Calculated properties

With DFT-HSE06, we obtain for SiCH2Br2 (No. 46) a computed bandgap of 5.44 eV. With DFT-r2SCAN, we obtain for ScNi4B (No. 191) a volume of 11.4 Å³ per atom. With r²SCAN+rVV10 with independent particles and HSE06's gap, where absorption reaches 1 per μm, we obtain for Mg2ZnBN3 (P-6m2) a photon energy at which the absorption coefficient reaches 1 μm⁻¹ of 2.14 eV. With DFT-r2SCAN, we obtain for KTmPb2 (No. 123) (nonmagnetic calculation) a shear modulus μ of 21.6 GPa and an E-modulus of 53.2 GPa. With DFT-r2SCAN, we obtain for LiReO4·H2O (No. 2) a volumetric mass density of 4.24 g/cm3, an energy above the convex hull of competing phases of 15 meV per atom and a cohesive energy per atom of 4.78 eV/atom. With DFT-HSE06, we obtain for K2BaSbH (No. 123) a computed direct band gap of 1.26 eV, a volumetric mass density of 3.56 g/cm3 and an energy above the convex hull of competing phases of 23 meV per atom. Calculations on RbZn2Cl5 (No. 157) with DFT-r2SCAN yield a maximum longitudinal piezoelectric stress coefficient of 0.34 C/m², a maximum longitudinal piezoelectric coefficient d_33 of 23.0 pC/N, a maximum longitudinal piezoelectric voltage coefficient of 389.2 mV m/N, a maximum shear piezoelectric coefficient of 18.3 pC/N, a hydrostatic piezoelectric coefficient d_h of 21.2 pC/N and a maximum thickness-extensional electromechanical coupling k_t² of 12.8 %. With vdW-DF3-opt2, we obtain for ScTaS4 (P2/m) a volume of 20.6 Å³ per atom.